orthorhombic GaPt₂CaSr (space group Imm2), (010) plane strained biaxially by -1.5%, remaining dimensions unchanged
functional: SevenNet-0 (machine-learned potential)
remark: without LO-TO splitting
highest phonon wavenumber at q = 0 (without LO–TO splitting): 186 cm^-1

rhombohedral GaIn₂Y₂N₅ (space group R3̄m)
functional: r2SCAN
remark: without LO-TO splitting
highest phonon wavenumber at q = 0 (without LO–TO splitting): 599 cm^-1